DFT results

At the HSE level, CsGdCdSe3 (space group Cmcm) shows a magnetic moment per atom of 1.17 Bohr magnetons per atom.
According to SevenNet-l3i5+D3(BJ) (machine-learned potential), C₄H₁₂F₂CuN₂₀ (space group P4nc) has an atomic volume of 9.1 Å³/atom.
At the OFR2 level, calcium ruthenium copper silicide (CaRuCuSi₂) (space group I-4m2) (-0.5% biaxial strain in the (001) plane) shows an electronic density of states near the Fermi level (within about 0.2 eV) of 0.542 states/eV per atom, an E_strain of 0.527 meV atom⁻¹ and an average in-plane stress (σ_xx + σ_yy)/2 (tensile > 0) of -0.786 GPa.
According to MACE-MPA-0 (machine-learned potential), NbCu7 (space group Fm-3m) (remark: without LO-TO splitting) has a maximum zone-center phonon frequency (no LO-TO splitting) of 244 cm-1.